AM05 gives FeCo4Pd (space group P3m1) (on the lattice of FeCo4Ni) a DOS within ~0.2 eV of EF of 1.079 states/eV per atom, a spin polarization ratio near the Fermi energy of -55.16 % and a largest single-site spin moment (m_max) of 2.246 Bohr magnetons.
vdW-DF3-opt1 gives Rh2CuAl3 (space group P4/mmm) a DOS within ~0.2 eV of EF of 0.233 states/eV per atom.
vdW-DF-cx gives PtAgMo (space group I4mm) (at the lattice parameters of MoRhPt) a DOS within ~0.2 eV of EF of 0.530 states/eV per atom and a Fermi-surface average of vF of 5.486 10⁵ m/s.
rMS-RPBEl predicts that InMgCa (space group I4/mmm) has a DOS within ~0.2 eV of EF of 0.657 states/eV per atom.
PBEsol gives Ru2LiSi (space group Fm-3m) (at the lattice parameters of LiCo2Si) a DOS within ~0.2 eV of EF of 0.727 states/eV per atom and a Fermi-surface average of vF of 6.580 10⁵ m/s.
PBEsol gives Al4LiIr5 (space group P4/mmm) (at the lattice parameters of Ir5ZnAl4) a DOS within ~0.2 eV of EF of 0.297 states/eV per atom.
HSE06 gives ZnPdLaGe2 (space group I-4m2) a DOS within ~0.2 eV of EF of 0.189 states/eV per atom.
r2SCAN+rVV10+SOC predicts that Mg3Sc4Hf (space group P4/mmm) has a DOS within ~0.2 eV of EF of 0.926 states/eV per atom.
AM05 gives Cr5W3 (space group P4/mmm) a DOS within ~0.2 eV of EF of 0.604 states/eV per atom.
PBEsol gives NbVRh2Pt2Zn2 (space group C222) a DOS within ~0.2 eV of EF of 0.511 states/eV per atom, a spin polarization ratio near the Fermi energy of 36.46 % and a largest single-site spin moment (m_max) of 0.505 Bohr magnetons.
MS1 gives NiMo (space group Pmma) a DOS within ~0.2 eV of EF of 0.836 states/eV per atom and a Fermi-surface average of vF of 3.371 10⁵ m/s.
Measurements on unstrained Pt3V (phase not stated) find an ordered moment of 1 μB (for V, 1.7 K, atomically ordered). PBEsol predicts that L12 Pt3V (+1.5% axial strain in the [001] direction) has a DOS within ~0.2 eV of EF of 1.079 states/eV per atom, a spin polarization ratio near the Fermi energy of 74.11 %, a largest single-site spin moment (m_max) of 1.431 Bohr magnetons, a strain-induced change in total energy of 2.570 meV/atom and a uniaxial normal stress (compression negative) of 3.817 GPa.
BEEF-vdW predicts that TaRu3Al2 (space group Cmmm) has a DOS within ~0.2 eV of EF of 0.343 states/eV per atom.
WC gives TaWV2Ge2 (space group P4mm) a DOS within ~0.2 eV of EF of 0.724 states/eV per atom.
LDA (VWN) predicts that NbTaV (space group P3m1) (at the lattice parameters of TiTaNb) has a DOS within ~0.2 eV of EF of 1.665 states/eV per atom and a Fermi-surface average of vF of 2.882 10⁵ m/s.
MS-B86bl predicts that NiNb (space group P4/nmm) has a DOS within ~0.2 eV of EF of 0.717 states/eV per atom and a Fermi-surface average of vF of 3.529 10⁵ m/s.
r2SCAN+SOC predicts that InAuCo2 (space group P4/mmm) has a DOS within ~0.2 eV of EF of 0.869 states/eV per atom, a largest single-site spin moment (m_max) of 1.602 Bohr magnetons and a highest atom-resolved orbital moment mL in absolute value of 0.084 Bohr magnetons.
HISS gives LaBaSi2 (space group Cmcm) a DOS within ~0.2 eV of EF of 0.524 states/eV per atom.
r2SCAN+rVV10 gives Ni2AlGa (space group P4/mmm) (on the lattice of Pd2AlGa) a DOS within ~0.2 eV of EF of 0.494 states/eV per atom, a Fermi-surface average of vF of 6.195 10⁵ m/s and a largest single-site spin moment (m_max) of 0.000 Bohr magnetons.
rMS-RPBEl gives ZnCa3O (space group Pm-3m) a DOS within ~0.2 eV of EF of 0.547 states/eV per atom.
HSEsol predicts that Al4Zr3Hf (space group Cm) has a DOS within ~0.2 eV of EF of 0.441 states/eV per atom.
SCAN+rVV10 gives TiRu4Pt (space group F-43m) (on the lattice of TiCo4Pt) a DOS within ~0.2 eV of EF of 1.078 states/eV per atom.
PBEsol predicts that IrCr3Zr2 (space group R-3m) has a DOS within ~0.2 eV of EF of 1.010 states/eV per atom, a Hill-averaged shear modulus GH of 66.86 GPa, a Hill Young's modulus EH of 181.9 GPa, a C11 of 294.2 GPa, a C12 of 180.7 GPa and a C13 of 165.9 GPa.
r²SCAN gives WNb (space group Pmm2) a DOS within ~0.2 eV of EF of 0.866 states/eV per atom.
HSEsol predicts that ScV3Ru4 (space group P4/mmm) has a DOS within ~0.2 eV of EF of 0.645 states/eV per atom.
r2SCAN+rVV10 gives α-ThSi2-type lanthanum disilicide a DOS within ~0.2 eV of EF of 0.428 states/eV per atom.
r²SCAN predicts that Ga4LaCa (space group Imm2) has a DOS within ~0.2 eV of EF of 0.432 states/eV per atom.
Measurements on Mn3Si (Heusler type, Fm-3m) find an ordered moment of 0.2 μB (for Mn, Mn II site, approximate). LDA predicts that Mn3Si (space group Pm-3m) has a DOS within ~0.2 eV of EF of 1.180 states/eV per atom, a Fermi-surface average of vF of 1.779 10⁵ m/s, a spin polarization ratio near the Fermi energy of 62.65 % and a largest single-site spin moment (m_max) of 1.614 Bohr magnetons.
r²SCAN predicts that LaPd2Si (space group R-3m) (on the lattice of LaPd2Ga) has a DOS within ~0.2 eV of EF of 0.550 states/eV per atom and a Fermi-surface average of vF of 5.405 10⁵ m/s.
HSE06 predicts that PbW5 (space group Cmmm) has a DOS within ~0.2 eV of EF of 0.566 states/eV per atom.
r2SCAN+rVV10 predicts that Hf3VN4 (space group Pmm2) has a DOS within ~0.2 eV of EF of 0.444 states/eV per atom.
mBEEF predicts that HfSiC2 (space group Pmn21) has a DOS within ~0.2 eV of EF of 0.141 states/eV per atom.